DFT results

Crystal; Symmetry; System; Method; Remark; Result
tetragonal SiS2; I-42d; (101) surface; r²SCAN; -; E_surf 0.76 J/m2
CsPbCl3(100) (Pm-3m)/ZnGa2Se4(100) (I-4) junction; -; -; r2SCAN+rVV10 with HSE06 band edges; -; "VBO (CsPbCl3 − ZnGa2Se4) 1.92 eV; CBO (CsPbCl3 − ZnGa2Se4) 1.04 eV"
AlLa/HfO2 interface; -; -; r2SCAN with HSE06 band edges; "a learned potential made the glass; doubtful"; Schottky barrier Φp 4.62 eV
Im-3m V(100) on Cmcm InBr(010); -; -; r2SCAN+rVV10; -; "closest atomic contact across the interface 2.45 angstrom; interface dipole barrier 0.00219 eV"
Sr3Ti on amorphous ZrO2; -; -; r²SCAN; "a learned potential made the glass; this method failed a lab check: effective work function on HfO₂"; gate electrode EWF 3.55 eV
P-3m1 Mg3Sb2(0001) on F-43m ZnS(100); -; -; r2SCAN+rVV10; -; "separation work 1.08 J/m2; closest atomic contact across the interface 2.50 angstrom; interface dipole barrier -0.851 eV"
AlOCl/CdI2 heterobilayer; -; -; HSE06 with r2SCAN's spin-orbit shift; -; "calculated Eg(CdI2) 3.12 eV; calculated Eg(AlOCl) 7.51 eV"
Tl(10-10) (P63/mmc) on top of Ag2GeO3(010) (P212121); -; -; r2SCAN+rVV10 with HSE06 band edges; this method failed a lab check: a barrier's change between two metals on one substrate; "Schottky barrier Φn -0.146 eV; Schottky barrier Φp 1.38 eV"